[PW91] Be-Ta compound Be2Ta [Fd-3m], pressurized to 3 GPa: N(E) within ~0.2 eV of EF = 0.646 states/eV per atom
[PBEsol] lithium osmium oxide (LiOsO3) [R-3c]: N(E) within ~0.2 eV of EF = 0.534 states/eV per atom
[LDA] Co-Ag-Ni compound Co6AgNi [P-6m2]: N(E) within ~0.2 eV of EF = 0.877 states/eV per atom, DOS spin polarization near EF = -65.10 %, largest on-site spin moment = 1.691 μB
[LDA] NaZn2Ge2 [I4/mmm]: N(E) within ~0.2 eV of EF = 0.183 states/eV per atom
[LDA] Ni-Ag-Sn compound Ni2AgSn [Fm-3m]: N(E) within ~0.2 eV of EF = 0.540 states/eV per atom, average vF = 6.376 10⁵ m/s
[PBE] Sb3AlN3As [P3m1] (remark: doubtful): N(E) within ~0.2 eV of EF = 0.281 states/eV per atom
[PBEsol] Mg-Mn-Bi compound MgMnBi [F-43m]: N(E) within ~0.2 eV of EF = 0.861 states/eV per atom, average vF = 2.497 10⁵ m/s, DOS spin polarization near EF = -78.47 %, largest on-site spin moment = 3.358 μB, intraband plasma frequency ωp (isotropic average) = 3.498 eV, ρ × λ (directional average) = 17.19 10⁻¹⁶ Ω m²
[PBE] zirconium niobium nitride (ZrNb2N3) [Immm], biaxial ε∥ = +1.2%, (100) plane: N(E) within ~0.2 eV of EF = 0.389 states/eV per atom, E_strain = 5.314 meV per atom, mean in-plane stress σ∥ (positive = tensile) = 6.440 GPa
[PBE] In2HN [R3m], keeping the Li2HN lattice: N(E) within ~0.2 eV of EF = 0.205 states/eV per atom, average vF = 3.788 10⁵ m/s
[PBE] Ta3SiC4 [P-43m], under +0.75% shear between [001] and [110]: N(E) within ~0.2 eV of EF = 0.540 states/eV per atom, E_strain = 0.206 meV per atom, shear stress = 0.665 GPa
[PBE] fluorite-type CoSi2 [Fm-3m]: N(E) within ~0.2 eV of EF = 0.339 states/eV per atom, average vF = 7.505 10⁵ m/s
[PBEsol] Pd-Au-Ag-Bi compound PdAuAgBi [R-3m], pressurized to 5 GPa: N(E) within ~0.2 eV of EF = 0.273 states/eV per atom
[PW91+SOC] Sc-Zn-Pb compound Sc2ZnPb [P4/mmm]: N(E) within ~0.2 eV of EF = 0.657 states/eV per atom, average vF = 3.003 10⁵ m/s
[PBE+D3(BJ)] H2TaVS6 [R3]: N(E) within ~0.2 eV of EF = 0.313 states/eV per atom
[r2SCAN] manganese platinum copper antimonide (Mn3PtCu2Sb3) [P3m1]: N(E) within ~0.2 eV of EF = 0.271 states/eV per atom, DOS spin polarization near EF = 14.32 %, largest on-site spin moment = 4.158 μB
[PBE] Ga3AlAs2Bi2 [Pm], biaxial ε∥ = +1%, (001) plane: N(E) within ~0.2 eV of EF = 0.088 states/eV per atom, E_strain = 1.639 meV per atom, mean in-plane stress σ∥ (positive = tensile) = 0.974 GPa
[rev-vdW-DF2] Mo3Se4Te2 [P-3m1] (remark: doubtful): N(E) within ~0.2 eV of EF = 0.311 states/eV per atom
[r2SCAN] Mo-Al compound Mo3Al [Immm], under +3% shear between [010] and [001]: N(E) within ~0.2 eV of EF = 0.714 states/eV per atom, average vF = 3.941 10⁵ m/s, E_strain = 3.314 meV per atom, shear stress = 2.279 GPa
[PBEsol] Ru-Co compound Ru3Co [P-6m2], biaxial ε∥ = +1%, (0001) plane (remark: doubtful): N(E) within ~0.2 eV of EF = 1.224 states/eV per atom, average vF = 3.537 10⁵ m/s, mean in-plane stress σ∥ (positive = tensile) = 8.101 GPa, DOS spin polarization near EF = -12.78 %
[revPBE] Nb2Mo2S5Se3, two-dimensional crystal, strained +3% along both in-plane axes: N(E) within ~0.2 eV of EF = 0.501 states/eV per atom
[PBEsol] L12 Pt3Sn, pressurized to 5 GPa: N(E) within ~0.2 eV of EF = 0.296 states/eV per atom, average vF = 3.170 10⁵ m/s
[PBEsol] hafnium titanium nitride (Hf2Ti3N5) [R-3m] (remark: doubtful): N(E) within ~0.2 eV of EF = 0.393 states/eV per atom
[PW91] Li-Ni-Zn compound LiNiZn2 [Fm-3m]: N(E) within ~0.2 eV of EF = 0.395 states/eV per atom, average vF = 7.968 10⁵ m/s
[WC] SnGe [Fmmm], +4.5% biaxial strain in the (001) plane: N(E) within ~0.2 eV of EF = 0.548 states/eV per atom, average vF = 8.111 10⁵ m/s
[PBEsol] SrTl [Pm-3m]: N(E) within ~0.2 eV of EF = 0.566 states/eV per atom, average vF = 7.771 10⁵ m/s
[r2SCAN+rVV10] InGaNAs [Pm], -1% [010] uniaxial strain: N(E) within ~0.2 eV of EF = 0.095 states/eV per atom
[PBE] Sn5C3Ge2 [P3m1]: N(E) within ~0.2 eV of EF = 0.222 states/eV per atom
[PBEsol] W3Al5 [Pmmm], on the lattice of Ta3Al5: N(E) within ~0.2 eV of EF = 0.696 states/eV per atom
[PBE] L10 PtPd, biaxial ε∥ = -0.75%, (001) plane: N(E) within ~0.2 eV of EF = 1.906 states/eV per atom, average vF = 3.243 10⁵ m/s, E_strain = 1.155 meV per atom, mean in-plane stress σ∥ (positive = tensile) = -1.584 GPa
[PBEsol+SOC] Cu-Cd compound CuCd [Pm-3m], keeping the CuZn lattice: N(E) within ~0.2 eV of EF = 0.216 states/eV per atom, average vF = 14.75 10⁵ m/s
[PBEsol] Rh-Co compound RhCo [R-3m], pressurized to 3 GPa: N(E) within ~0.2 eV of EF = 1.495 states/eV per atom, average vF = 3.632 10⁵ m/s, DOS spin polarization near EF = -17.26 %, largest on-site spin moment = 1.770 μB
[PBEsol] Nb3CN2 [P-6m2], biaxial ε∥ = -4.5%, (0001) plane: N(E) within ~0.2 eV of EF = 0.366 states/eV per atom